Computed values

Formula, System, Method, Remark, Zero-point correction to the activation barrier (from the adsorbed state) [eV], Zero-point correction to the adsorption energy before reaction [eV]
"SiO2(101) (α-cristobalite, 4.9 single silanols/nm²)", "reaction O-W(NtBu)2(NMe2)* + H → O-W(NtBu)2* + HNMe2 (ligand's removal by a hydrogen atom; following O-H* + W(NtBu)2(NMe2)2 → O-W(NtBu)2(NMe2)* + HNMe2; the grafted W is bonded to one O of the surface), 1.63 nm² supercell", r²SCAN+rVV10, the surface has already gained unpaired spins, -0.02, 0.16